{"formula": "bare amorphous InGaZnO4", "case": "surface Zn atom (bonded to 3 O, and to N of the adsorbate; 1.4 Å below the adsorbate-free surface's top heavy atom) beside intact adsorbed Ta(NMe2)5, coverage 0.86 per nm²", "xc": "HSE06 ΔSCF on r2SCAN+rVV10 geometries", "remark": "its lab check passed, but had no case like this; one small patch, and a learned potential made the glass; partly dissociated, with a bond stretched by over 18%; its calibration, in a metal, may not carry over; at best metastable, as a reacted form is lower; a bond of the surface opens", "EB(Zn 2p3/2) (adsorbate-free surface E_vac = 0, calibrated to one experimental line) [eV]": 1026.98}